[r²SCAN] intermetallic Sc11Rh4In9 (Cmmm, orthorhombic): per-atom electron population of the occupied Sc(3d) states = 1.8, band center ε_3d − EF of occupied Sc states = -1.82 eV, per-atom electron population of the occupied Rh(4d) states = 8.4, band center ε_4d − EF of occupied Rh states = -2.64 eV, per-atom electron population of the occupied In(5s) states = 1.2, band center ε_5s − EF of occupied In states = -5.94 eV
[r2SCAN+rVV10] intermetallic Ba8IrAu2 (C2/m, monoclinic): per-atom electron population of the occupied Ba(5p) states = 6.0, band center ε_5p − EF of occupied Ba states = -14.38 eV, per-atom electron population of the occupied Ir(5d) states = 8.8, band center ε_5d − EF of occupied Ir states = -1.99 eV, per-atom electron population of the occupied Au(5d) states = 9.8, band center ε_5d − EF of occupied Au states = -4.85 eV